Simulation summary

## CdGaSbS (R3m)
r2SCAN+rVV10 results
flatness of the equilibrium shape: 1
mean surface energy of the equilibrium shape: 0.58 J/m²

## YGa3N4 (Cm), (010) surface, atoms: as cut
r2SCAN+rVV10 results
semilocal ionisation energy: 5.10 eV
semilocal electron affinity: 3.39 eV

## Hf3Nb2Al3 (P63/mcm)
PBEsol results
density: 9.04 g/cm³
energy above competing phases: 24 meV/atom
states at Fermi level: 0.79 per eV per atom

## Ba₂RhZn (P6₃/mmc), (0001) facet
r2SCAN results
remark: on (0001), next to Ba, Rh and Zn
barrier to splitting adsorbed N2 in r2SCAN: 1.54 eV
barrier to splitting gaseous N2 in r2SCAN: 1.26 eV
energy of N2's fragments side by side in r2SCAN: 0.25 eV
transition-state energy for splitting N2 in r2SCAN: 1.261 eV